First-principles data

Q: What does DFT-PBEsol give for Ba2Au2Zn (C2/m, monoclinic)?
A: The calculated band gap Eg is 0.0 eV.

Task: estimate the PBE0 result for MgHg4S4Se (Imm2, orthorhombic).
Answer: calculated band gap Eg 1.4 eV

Q: What does DFT (LDA) give for Sn3GeO8 (Immm) (-1.6% biaxial strain in the (001) plane)?
A: The calculated band gap Eg is 1.2 eV.

Q: What does BLYP give for Ir3PtAg (R3m, rhombohedral) (at 2.5 GPa)?
A: The calculated band gap Eg is 0.0 eV.

Q: What does DFT-HSE06 give for Li2ScGaSe2Te2 (P1, triclinic)?
A: The calculated band gap Eg is 1.8 eV.

Task: estimate the DFT-HSE06 result for Ge2Si (I4/mmm, tetragonal) (started as MoSi2 type).
Answer: calculated band gap Eg 0.0 eV

Q: What does DFT-HSE06 give for ZrTi3O8 (Pm, monoclinic) (+2.4% uniaxial strain along [010])?
A: The calculated band gap Eg is 4.1 eV.

Q: What does mBEEF give for ScTa2Ga4 (I4/mmm, tetragonal) (-0.75% biaxial strain in the (001) plane)?
A: The calculated band gap Eg is 0.0 eV.